Simulation summary

We ran r2SCAN with half a core hole on an O atom (neighbours Zn at 2.00 Å (which has 4 O), Zn at 2.05 Å (4 O), In at 2.06 Å (5 O), Zn at 2.11 Å (4 O)) in In-Ga-Zn oxide (amorphous, 2:1:1 metal atomic ratio) (sample 3, generated by quenching, no defect introduced, smeared by 1 eV, energy axis anchored to the peak position measured for ZnO) (remark: such values missed their lab check; a learned potential made the glass) and found that its photon energy at which the O K-edge absorption cross section first reaches 0.25 Mb is 531.33 eV, its O K-edge XAS intensity-weighted average energy (IWAE, 528–548 eV) is 538.40 eV and its O K-edge XAS peak position (only peak) is 535.1 eV. We ran harmonic transition-state theory on r2SCAN+rVV10//rev-vdW-DF2 on the C₂H₅* fragmentation step giving CH₃* + CH₂* on an Ru(0001) slab (remark: the same calculation in rev-vdW-DF2 missed its lab check on barriers) and found that its base-10 logarithm of the forward reaction rate constant in s⁻¹ at 200 °C is 3.9, its base-10 logarithm of the forward reaction rate constant in s⁻¹ at 300 °C is 5.6, its base-10 logarithm of the forward reaction rate constant in s⁻¹ at 400 °C is 6.8 and its log10(k_rev/s⁻¹) at 300 °C, per site at unit coverages is 0.3. When a Ga atom (bonded to 4 O; 3.47 Å from the defect) at an O vacancy holding two H (charge +2; as one H on metal and a hydroxyl; the missing O was bonded to 2 In and 2 Zn; nearest metals Zn at 1.7 Å, Zn at 1.9 Å, In at 2.9 Å, In at 3.4 Å and Ga at 3.5 Å) in amorphous InGaZnO4 (cooled at 270 K/ps) is calculated with r2SCAN meta-GGA (remark: such values missed their lab check; a learned potential made the glass; includes a lasting rearrangement of the glass), the nuclear quadrupole coupling constant C_Q of ⁷¹Ga is -7.5 MHz and the electric field gradient asymmetry parameter is 0.60. We ran rev-vdW-DF2 on the reaction star-C4* → CCC* + C* on Si-terminated NiSi2(111) (star-C4: three bare carbon atoms around a fourth) (remark: not checked against measurements; the surface itself rearranges) and found that its ΔrE for separately adsorbed species is -0.61 eV. When Si_Al in vanadium aluminum carbide (V₂AlC) in P6₃/mmc, no. 194 is calculated with r2SCAN meta-GGA, the Si site moment, m(Si) is 0.0 μB, the defect relaxation volume is -3.3 Å3, the minimum Si-V distance is 2.68 Å and the minimum Si-Al distance is 2.90 Å. We ran GGA-PBEsol on interstitial N at the coincidence interface of tetragonal MoSi2(110) with Ti-terminated TiN(111) (one solute atom per 0.71 nm², matched at 4:9 surface cells, rotated by 0.1°, TiN strained by 0.9% and 0.6%) (remark: the same calculation in r2SCAN missed its lab check; an idealized interface, with no sites tried inside the TiN; the conductor would break within itself first) and found that its Rice-Wang embrittlement energy per solute atom, signed negative for embrittlers and positive for cohesion enhancers, solute ending up on the TiN fracture surface is -1.84 eV. We ran transition-state theory on PBEsol on an individual Cu atom on the (111) surface of Pd (remark: the same calculation in r2SCAN+rVV10 missed its lab check on barriers; only a scale, as the barrier is under 3 kT) and found that its site-to-site jump frequency per path along the easiest direction at 250 °C is 1.3e+11 s⁻¹ and its site-to-site jump frequency per path along the easiest direction at 400 °C is 2.5e+11 s⁻¹. We ran r2SCAN + T-matrix and Boltzmann transport on a Cu atom occupying a B lattice site in c-BN (charge state -2, free-carrier scattering neglected, defect concentration 1 × 10²⁰ cm⁻³) (remark: this method missed its lab check on dopants that give free carriers) and found that its phonon thermal conductivity at room temperature with the defect's mass mismatch but unchanged force constants is 366 W/(m·K). When w-Al₀.₆₇Sc₀.₃₃N:Ga with Ga at 50% of cation sites (0 GPa, Ga₂₄Sc₁₆Al₈N₄₈ quasirandom supercell, single configuration) is calculated with GGA-PBEsol, the a-axis lattice constant is 3.288 Å and the lattice parameter c is 5.152 Å. When the aqueous conversion of [In(C5H10NO2S)(H2O)4]²⁺ (capped trigonal prismatic, singlet, ligand bound by 1 amine N, 1 carboxyl O and 1 thioether S) to [In(C5H11NO2S)(OH)(H2O)4]²⁺ (octahedral, singlet, ligand bound by 1 carboxyl O, protonated at amine N) (balanced by liquid water; ligand, in any protonation state: L-methioninate) is calculated with ωB97M-V/SMD//B3LYP-D4 with 12 explicit outer waters and a learned potential's vibrations (remark: not checked against measurements; unsure by about 10 kJ/mol), the standard free energy change ΔG° at 25 °C is 9.0 kJ/mol. When the reaction [C5H14NSi]* + Mo(MeCp)(CO)2(NO) → MeCp* + [C5H14NSi]Mo(CO)2(NO)* (Mo(MeCp)(CO)2(NO) = dicarbonyl(methylcyclopentadienyl)(nitrosyl)molybdenum) at a full inhibitor layer of (dimethylamino)trimethylsilane (bound by SiMe3(NMe2) → SiC5H14N* + ½ H2; 2.0 per nm²) on bare (110) face of tungsten (lateral cell area 1.48 nm², under 10 Pa of gas) is calculated with transition-state theory on r2SCAN+rVV10 (remark: not checked against measurements; from a constrained structure, not a true saddle; with estimated vibrations), the log10(ν / s⁻¹) of the reaction out of the adsorbed state at 250 °C is 8.9 and the log10 of the surface reaction rate constant relative to the adsorbed state, k in s⁻¹, T = 250 °C is -23.4. We ran ωB97M-V//ωB97X-D3(BJ) on the gas-phase ion-pair formation e⁻ + Ga(vinyl) → Ga⁺ + C2H3⁻ + e⁻ (remark: not checked against measurements) and found that its thermodynamic threshold energy at 0 K is 8.25 eV. When AlFI₂ adsorbed on the Al/Ir-terminated IrAl(110) surface is calculated with detailed balance with unit sticking on rev-vdW-DF2 (remark: this method missed its lab check on binding energies; some starts fell apart, so it may be short-lived), the base-10 logarithm of the desorption rate constant in s⁻¹ at 200 °C is -15.7, the base-10 logarithm of the desorption rate constant in s⁻¹ at 300 °C is -10.0 and the base-10 logarithm of the desorption rate constant in s⁻¹ at 400 °C is -6.0. We ran HSE06 hybrid DFT on hydrogen interstitial (H_i) in a-In-Ga-Zn-O with In:Ga:Zn = 1:4:1 (electron chemical potential at the CBM, ½H₂ as the reservoir) (remark: a learned potential made the glass; not checked against measurements; some of its traps are shallow in r2SCAN, and may ionise in a larger cell) and found that its standard deviation of the formation energy over sites, charge state -1 is 0.33 eV. We ran r2SCAN+rVV10 on a free-standing wurtzite (P6_3mc) ZnO(0001) slab with 4 cation layers (2×2 slab, F⁻ on the positive side and H⁺ on the negative side, each at a coverage of 2 per 36 Å²) (remark: not checked against measurements) and found that its average Bader charge per cation in cation layer 1 from the P+ surface is 1.32 e, its average Bader charge per cation in cation layer 2 from the P+ surface is 1.27 e, its average Bader charge per cation in cation layer 3 from the P+ surface is 1.27 e and its average Bader charge per cation in cation layer 4 from the P+ surface is 1.26 e. We ran PBEsol ΔSCF on r2SCAN+rVV10 geometries on an Al atom (bonded to 3 N) of gaseous tris(diethylamido)aluminium (Al(NEt2)3) (isolated gas-phase molecule) (remark: its lab check passed, but lacked some of these elements; its calibration, in a metal, may not carry over) and found that its Al 2p3/2 BE (vs. E_vac, one-point calibration to experiment) is 78.38 eV. We ran HSE06 hybrid DFT on a vacancy of O next to a vacancy of O in monoclinic HfO2 in P21/c (charge -1, spin 1/2, on the O site with 4 Hf at a mean 2.20 Å and the O site with 4 Hf at a mean 2.20 Å, about Ci symmetry, nucleus: Hf with 6 O at 2.05 to 2.26 Å, 3.42 Å from the atom with the most spin, mean of 2 alike) and found that its integrated spin magnetization in the atom's Voronoi volume is 0.018 electrons, its net p-electron spin within the atom's projector augmented-wave sphere is 0.001 electrons and its d contribution to the site's PAW-sphere spin magnetisation is 0.009 electrons. When an Al monomer on Al(110) is calculated with GGA-PBEsol (remark: the same calculation in r2SCAN+rVV10 missed its lab check on metal adatoms), the adsorption energy relative to the free atom (negative = bound) is -3.800 eV. When CH₄ adsorbed on θ-TaN(0001) whose next N layer is fully replaced by NH (not dissociated, surface concentration 1.12E14 cm-2) is calculated with r2SCAN+rVV10 (remark: an idealized termination), the q_ads (Bader, net) is 0.00 e and the change in work function on adsorption (ΔΦ) is -0.02 eV. When the reaction Br* + H* → HBr(g) (recombinative desorption) at two bonded surface atoms (Ge-Br and Sn-H) on otherwise H-saturated Ge(110) (1.36 nm² supercell) is calculated with r2SCAN+rVV10 (remark: this method missed its lab check on barriers), the activation energy Ea is 1.68 eV, the reverse reaction barrier relative to the adsorbed product state is 0.14 eV and the ΔE‡_overall, largest rise from any state to a subsequent one, desorption step included is 1.84 eV. When the reaction TiCpCl3* + Si* → TiCpCl2* + SiCl* on Si-terminated C49-TiSi2(021) (axes a < c < b) is calculated with harmonic transition-state theory on rev-vdW-DF2 (remark: this method missed its lab check on barriers; a lower path, on which other bonds change too, may exist; the barrier may be too low, as DFT didn't follow the whole path), the log10(kf/s⁻¹) at 200 °C, per site at unit coverages is 7.9, the log10(kf/s⁻¹) at 300 °C, per site at unit coverages is 8.6 and the log10(kf/s⁻¹) at 400 °C, per site at unit coverages is 9.0. When the ionizing electron–C₂F₃Cl collision in the gas phase that yields the CFCl cation, a neutral CF₂ fragment and 2 free electrons (parent molecule: chlorotrifluoroethylene) is calculated with B2GP-PLYP-D3(BJ)//ωB97X-D3(BJ) (remark: this method's mean absolute error is over its lab check's limit), the thermodynamic threshold energy at 0 K is 13.60 eV. We ran GGA-PBEsol on the band of the Si-H stretch of SiH bonded to three Si (one mode per cell) at the reacting site before the step O-H* + HfCl4 → O-HfCl3* + HCl on Si(100)-(2×1), with one OH and one H on each dimer, and every OH on the same side of the row (1.2 nm² cell) (remark: not checked against measurements) and found that its absolute IR intensity A per cell (E-field perpendicular to the surface) is 14 km/mol. We ran PBE0-D3(BJ) on r2SCAN+rVV10 geometries on the reaction Si-N + HBr → Si-Br + H-N of one molecule with one Si-N bond in a-SiCN:H with 39 at.% H (modeled as Si₃₆N₂₂C₂₈H₅₄) (one reaction site chosen for a low transition state: 1.76 Å bond, attacked Si with 1 H, 1 N and 2 C nearest neighbors, leaving N 3-fold coordinated by Si at 112° and 128° to the bond) (remark: the glass is a bond-switching model) and found that its calculated HOMO–LUMO gap at Γ of the initial molecule-free cell is 5.67 eV and its calculated cell bandgap at the Γ point after the reaction is 5.59 eV.